Simulation summary

crystal  system  method  remark  result
interstitial S at the asymmetric 70° grain boundary (10 -6 -4 1)/(8 -6 -2 -9) in hcp Ru  site ranked 2 of 76 from the most stable by a learned potential, 0.99 solute atoms per nm²  PBEsol + Landauer transport  the same calculation in r2SCAN missed its lab check on pure metals' clean boundaries; the solute changed the boundary's structure  ΔRA relative to the clean boundary 0.032 fΩ m²; specific resistance (resistance × area) 0.795 fΩ m²; ⟨R⟩ for electrons impinging from the (10 -6 -4 1) grain 52.7 %; ⟨R⟩ for electrons impinging from the (8 -6 -2 -9) grain 58.4 %; ballistic Landauer conductance per unit area 0.6985 ×10¹⁵ S/m²
a-InGaZnO (In:Ga:Zn = 10:1:1)  In atom (bonded to 6 O at 2.10 to 2.36 Å), quenched sample no. 4, free of defects  LAK on r2SCAN geometries  such values missed their lab check, which had only other elements; a learned potential made the glass  ¹¹⁵In C_Q -235 MHz